DFT results

- Hf4 Mo1 Zn3 [P4/mmm]: r2SCAN elastic constant (C11) 192 GPa, elastic constant (C12) 109 GPa, elastic constant (C13) 100 GPa, elastic constant (C33) 166 GPa, elastic constant (C44) 75.4 GPa, elastic constant (C66) 81.1 GPa
- Sr6YAl(BO3)6 [R-3]: r2SCAN elastic constant (C11) 148 GPa, elastic constant (C12) 49.8 GPa, elastic constant (C13) 61.3 GPa, elastic constant (C33) 211 GPa, elastic constant (C44) 47.5 GPa, elastic constant (C14) 0.0 GPa